First-principles data

Calculations on a vacuum-separated HfO2 (011) slab containing 12 cation planes and constructed from the non-centrosymmetric orthorhombic structure (space group Pca2_1) (polar axis along c, 3 H2O adsorbed on each surface and 1 H⁺ transferred from the positive to the negative surface per 37 Å² cell) with r2SCAN+rVV10 (remark: not checked against measurements; the bare film is only metastable; some molecules are loosely bound and turn easily; sensitive to the arrangement of H) yield a shift in bulk-based ionization potential from the bare-slab value (averaged over both surfaces) of 0.13 eV.

Calculations on a vacuum-separated Hf0.5Zr0.5O2 (010) slab containing 6 cation planes and constructed from the non-centrosymmetric orthorhombic structure (space group Pca2_1) (polar along c, Hf and Zr ordered in alternate layers, after adsorption of 1 HCl on each face of the 27 Å² cell) with r2SCAN+rVV10 (remark: not checked against measurements; the bare film is only metastable; sensitive to the arrangement of H) yield a shift in bulk-based ionization potential from the bare-slab value (averaged over both surfaces) of 0.55 eV.